gas-phase reaction HfCpCl3 + HOSiH2OSiH2OH → Hf(OSiH2OSiH2OH)Cl3 + CpH, second reactant: a molecular model of a pair of neighbouring silanols; surface modeled: silica
functional: ωB97X-D3(BJ)
Hf-C distance (reacting bond in the first reactant): 2.47 Å
Hf-C Mayer bond order (reacting bond in the first reactant): 1.82
Hirshfeld charge on the Hf in the first reactant: 0.56 e
H-O distance (reacting bond in the second reactant): 0.97 Å
H-O Mayer bond order (reacting bond in the second reactant): 0.93

acid dissociation [TiF(OH)<sub>3</sub>(H<sub>2</sub>O)<sub>2</sub>] ⇌ [TiF(OH)<sub>4</sub>(H<sub>2</sub>O)]⁻ + H⁺ in water
functional: r²SCAN-D4/SMD//B3LYP-D4 with 12 explicit outer waters
remark: the same calculation in ωB97M-V/SMD missed its lab check; the method's mean absolute error on like measurements is 2.6 log units
pKa at 25 °C: 4.2